Computed values

Calculations on Ca4TiN4 [P-1, No. 2] with r²SCAN yield a theoretical density of 3.11 g/cm^3, an E_compound − E_competing phases of -51 meV/atom and a crystal binding energy relative to isolated atoms of 4.93 eV atom⁻¹.